DFT results

| compound | symmetry | system | theory | remark | result |
|---|---|---|---|---|---|
| Sc2PtZn | - | (110)-oriented slab, about 9 Å thick, with tantalum in place of the outermost scandium | GGA-PBEsol | - | density of electronic states g(E) within roughly 0.2 eV on either side of the Fermi level 0.820 states/eV per atom |
| AgAl3 | C2/m, no. 12 | (001) surface, thickness t = 9.6 Å | LDA | - | density of electronic states g(E) within roughly 0.2 eV on either side of the Fermi level 0.360 states/eV per atom |
| ZrMoTe8 | P422, no. 89 | (100) surface, thickness t = 19.7 Å | revPBE | - | density of electronic states g(E) within roughly 0.2 eV on either side of the Fermi level 0.619 states/eV per atom |
| TiCo2Mn | Fm-3m, no. 225 | - | LDA | doubtful | density of electronic states g(E) within roughly 0.2 eV on either side of the Fermi level 0.501 states/eV per atom; electron spin polarization in an energy window around EF 23.84 % |
| Li2Si | R-3m, no. 166 | (11-20) surface, thickness t = 8.6 Å | r²SCAN | - | density of electronic states g(E) within roughly 0.2 eV on either side of the Fermi level 0.184 states/eV per atom |
| HgSn3 | P63/mmc, no. 194 | (0001) surface, thickness t = 8.2 Å | GGA-PBE | doubtful | density of electronic states g(E) within roughly 0.2 eV on either side of the Fermi level 0.553 states/eV per atom |
| TiNbC2 | P4/mmm, no. 123 | (110) surface, thickness t = 11.0 Å | WC | - | density of electronic states g(E) within roughly 0.2 eV on either side of the Fermi level 0.345 states/eV per atom |
| B2CTe | R3m, no. 160 | nanosheet, 4L | rVV10 | - | density of electronic states g(E) within roughly 0.2 eV on either side of the Fermi level 0.245 states/eV per atom |